Computed values

revPBE gives LaCo₂GeSi in I4mm, No. 107 ((110) plane strained biaxially by -2.25%, remaining dimensions unchanged) an electronic DOS in a window of about ±0.2 eV centered on the Fermi energy of 0.781 states/eV per atom.
DFT-PBEsol predicts that Ge₂C₃ in R3m, No. 160 has an electronic DOS in a window of about ±0.2 eV centered on the Fermi energy of 0.131 states/eV per atom.
MACE-MPA-0 (machine-learned potential) gives GaSc5N6 in P-3m1 (remark: without LO-TO splitting) a maximum zone-center phonon frequency (no LO-TO splitting) of 637 1/cm.
DFT-PBEsol predicts that Fe₂Co₃Ni₃ in P4mm, No. 99 has a magnetic moment per atom of 1.49 μ_B/atom.
DFT-PBE gives ordered Ga₀.₅Al₀.₅As in P3m1, No. 156 a K0 of 64 GPa.
DFT-PBEsol predicts that Pb2SbTaO6 in Amm2 has a calculated minimum direct energy gap of 0.982 eV.
DFT-PBEsol gives InAlO₃ in R3̄, No. 148 a Debye temperature ΘD from the average sound velocity of 592.4 K.
DFT-PBE gives CoNiSb6 in C2/m a magnetic moment per atom of 0.00 μ_B/atom.